According to DFT-HSE06, 1T-CoTe2 (r2SCAN-optimized geometry) (remark: without dispersion, so weakly bound layers or chains may lie too far apart) has a specific Sharvin conductance, (0001) plane of 0.339 ×10¹⁵ S/m², a specific Sharvin conductance, (10-10) plane of 0.532 ×10¹⁵ S/m², a specific Sharvin conductance, (11-20) plane of 0.527 ×10¹⁵ S/m² and a specific Sharvin conductance, (10-11) plane of 0.470 ×10¹⁵ S/m².
According to ωB97M-V//ωB97X-D3(BJ), gas-phase negative ion formation via e⁻ + CFCl2I → CCl2I⁻ + F (remark: not checked against measurements) has a thermodynamic energy threshold E_thr at 0 K of 2.31 eV.